DFT results

## ordered Sr<sub>0.5</sub>Ca<sub>0.5</sub>I<sub>2</sub> (P2/m, monoclinic), -2% (100) biaxial strain
SevenNet-0+D3(BJ) (machine-learned potential) results
remark: without LO-TO splitting
highest optical phonon frequency at Γ: 161 cm-1

## Ta2RuAl3 (P63/mmc)
r²SCAN results
density ρ: 9.868 g/cm3
average nearest-neighbor distance: 2.646 angstrom
length of lattice vector a: 5.118 angstrom
c-axis lattice parameter: 8.071 angstrom
mean distance d<sub>avg</sub> of the 16 nearest atoms from the Ta site: 2.998 angstrom

## NbRuIrMo (Pmmm, orthorhombic)
r²SCAN results
E<sub>form</sub>: -0.25 eV/atom

## Ag2CdGeSe2S2 (P1)
MACE-MPA-0 (machine-learned potential) results
remark: without LO-TO splitting
highest optical phonon frequency at Γ: 319 cm-1

## Sr<sub>2</sub>CdO<sub>3</sub> (Imm2, orthorhombic)
HSE06 results
remark: without LO-TO splitting
highest optical phonon frequency at Γ: 490 cm-1

## TiNiAl (P6<sub>3</sub>/mmc, hexagonal)
r2SCAN+rVV10 results
density of states within about 0.2 eV of the Fermi energy: 0.746 states/eV per atom

## MgAl2SeSTe2 (P1)
PBEsol results
remark: doubtful
reciprocal of the direction-averaged inverse hole effective mass: 0.531 m₀

## Al4TeSe2S (Pm)
r2SCAN+D3(BJ) results
density ρ: 3.398 g/cm3
average nearest-neighbor distance: 2.423 angstrom
length of lattice vector a: 6.525 angstrom
unit-cell parameter b: 3.787 angstrom
c-axis lattice parameter: 8.694 angstrom
lattice parameter β (conventional cell): 104.5 degrees

## RhPt2Pd (P4/mmm)
PBEsol results
mean atomic volume: 14.5 A^3/atom

## ZrSi3C4 (P-4m2)
r²SCAN results
remark: doubtful
reciprocal of the direction-averaged inverse hole effective mass: 0.717 m₀

## AuCd (Pnma), on the lattice of AuGa
LDA results
density of states within about 0.2 eV of the Fermi energy: 0.286 states/eV per atom

## Ti<sub>2</sub>CSi (Pmn2<sub>1</sub>, orthorhombic), lattice fixed to that of Zr<sub>2</sub>CSi
rev-vdW-DF2 results
density of states within about 0.2 eV of the Fermi energy: 0.632 states/eV per atom